Calculated properties

r2SCAN+rVV10 predicts that the reaction SiF4(g) → SiF3* + F* (dissociative adsorption; SiF3 goes to the C atom and F to the Si atom) at two bonded surface atoms (bare Si and bare C) on otherwise H-covered 4H-SiC(11-20) (1.07 nm² cell) has a length of the new Si-C bond in the product of 1.87 Å and a length of the new F-Si bond in the product of 1.61 Å.